{"formula": "Ba4SiCl4", "sg": "C2/m, no. 12", "xc": "hybrid DFT (HSE06)", "ΔE_f [eV per atom]": -1.96}
{"formula": "orthorhombic Ti3Sn", "xc": "DFT (r2SCAN)", "ΔE_f [eV per atom]": -0.34}
{"formula": "Na3LiTi4Ir4Sn4", "sg": "P-43m, no. 215", "xc": "SCAN+rVV10", "remark": "doubtful: it includes the strain energy of another functional's geometry", "ΔE_f [eV per atom]": -0.58}
{"formula": "ZrPdSn", "sg": "Pnma, no. 62", "xc": "hybrid DFT (HSE06)", "remark": "doubtful: it includes the strain energy of another functional's geometry", "ΔE_f [eV per atom]": -0.82}
{"formula": "Sc2NiIn", "sg": "P4/mmm", "xc": "DFT (r2SCAN)", "ΔE_f [eV per atom]": -0.53}
{"formula": "BaSrSn2O4", "sg": "Pmm2", "xc": "DFT (LDA)", "ΔE_f [eV per atom]": -2.25}
{"formula": "SnGe", "sg": "P2_1, no. 4", "xc": "PET-OMat-S (machine-learned potential)", "ΔE_f [eV per atom]": 0.12}
{"formula": "Lu2Au2Sn", "sg": "P4_2/mnm, no. 136", "xc": "DFT (r2SCAN)", "ΔE_f [eV per atom]": -0.88}